Calculated properties

Cs₃ZnCl₅ [#140] was studied in r2SCAN+rVV10, where its bulk modulus K equals 17 GPa.
C₁₃H₈Br₃CuN₂O [#7] was studied in r2SCAN+rVV10, where its bulk modulus K equals 16 GPa.